Q: What does r2SCAN give for interstitial N at the Σ11 (113)[1-10] symmetric tilt grain boundary in L12 Al3Sc (Γ = 1/1.11 atoms/nm²) (remark: not checked against measurements)?
A: The most negative segregation energy from an interstitial site in bulk Al3Sc (negative if segregation is favoured) is -0.69 eV.